formula & symmetry & case & theory & remark & surface energy per unit area [J/m2] & experimental value \\
\hline
delta-TiH2(110) & - & thickness t = 10.8 Å & WC & doubtful: it includes the strain energy of another functional's geometry & 1.85 & - \\
zincblende BP(110) & F-43m, No. 216 & thickness t = 6.4 Å & r2SCAN+rVV10 & - & 2.29 & - \\
ZnGeN2 & P3m1 & (11-20) surface, 4.8 Å film & GGA-PBE & doubtful: it includes the strain energy of another functional's geometry & 1.21 & - \\
tetragonal PtNiGeSi(110) & P4mm, No. 99 & thickness t = 9.4 Å & PET-OMat-S (machine-learned potential) & - & 0.67 & - \\
CoNiB2 & Amm2 & (110) surface, 5.2 Å film & PET-OMat-S (machine-learned potential) & - & 1.79 & - \\
tetragonal HfZrN2(110) & P4/mmm, No. 123 & thickness t = 6.8 Å & rVV10 & doubtful: it includes the strain energy of another functional's geometry & 1.63 & - \\
monoclinic Rh2Al9(001) & P21/c, No. 14 & thickness t = 8.6 Å & DFT-LDA & doubtful: it includes the strain energy of another functional's geometry & 1.89 & - \\
rhombohedral TiNbRu4Al2(10-10) & R-3m, No. 166 & thickness t = 3.7 Å & r2SCAN meta-GGA & doubtful: it includes the strain energy of another functional's geometry & 2.93 & - \\
orthorhombic RuCoNiSi6(100) & Imm2, No. 44 & thickness t = 7.6 Å & DFT-LDA & doubtful: it includes the strain energy of another functional's geometry & 1.92 & - \\
tetragonal rutile SnO2(001) & - & thickness t = 6.4 Å & vdW-DF-cx & doubtful: it includes the strain energy of another functional's geometry & 1.91 & - \\
orthorhombic FeCo2(001) & Cmcm, No. 63 & thickness t = 10.2 Å & MACE-MPA-0 (machine-learned potential) & - & 2.09 & - \\
cubic ZnTe(110) & - & thickness t = 6.6 Å & bond-order (force field) & - & 0.74 & surface energy = 0.56 J/m² ((110) face, fracture energy, fracture experiments) \\
monoclinic CdAl5(001) & P2/m, No. 10 & thickness t = 14.4 Å & GGA-PBE & - & 0.78 & - \\
α-WB(110) & I41/amd, No. 141 & thickness t = 4.4 Å & vdW-DF & doubtful: it includes the strain energy of another functional's geometry & 2.11 & - \\
orthorhombic FeCoB(110) & Fmmm, No. 69 & thickness t = 7.1 Å & PET-OMat-S (machine-learned potential) & - & 2.63 & - \\
orthorhombic AuIn4(110) & Ccce, No. 68 & thickness t = 8.3 Å & WC & doubtful: it includes the strain energy of another functional's geometry & 0.65 & - \\
HfVN2 & P-6m2 & (11-20) surface, 5.9 Å film & GGA-PBEsol & doubtful: it includes the strain energy of another functional's geometry & 2.42 & - \\
orthorhombic SrSnO3(001) & Pnma, No. 62 & thickness t = 5.8 Å & GGA-PBE & - & 0.91 & - \\
θ-Al2O3(001) & C2/m, No. 12 & thickness t = 22.0 Å & BLYP & doubtful: it includes the strain energy of another functional's geometry & 1.47 & Al2O3 (phase not stated): mean surface energy = 0.905 J/m² (face) \\
tetragonal ZrCd2(110) & I4/mmm, No. 139 & thickness t = 8.8 Å & GGA-PBEsol & - & 1.31 & - \\
trigonal BaSi2 & P-3m1 & (11-20) surface, 8.2 Å film & r2SCAN meta-GGA & - & 0.50 & - \\
orthorhombic Ti2HfCN2(010) & Imm2, No. 44 & thickness t = 8.7 Å & GGA-PBEsol & - & 1.61 & - \\
orthorhombic Sr2Ca2Bi2O(100) & Imm2, No. 44 & thickness t = 12.0 Å & PET-OMat-S (machine-learned potential) & - & 0.60 & - \\
rutile GeO2(100) & P42/mnm, No. 136 & thickness t = 4.4 Å & GGA-PBEsol & - & 1.01 & - \\